DFT results

With LAK on r2SCAN geometries, we obtain for a Ga atom (bonded to 4 O at 1.81 to 1.85 Å) in amorphous InGaZnO4 of low density (5.24 g/cm³) (defect-free, quenched sample 1) (remark: such values missed their lab check; a learned potential made the glass) a quadrupole interaction constant C_Q of the ⁷¹Ga nucleus of 13.5 MHz.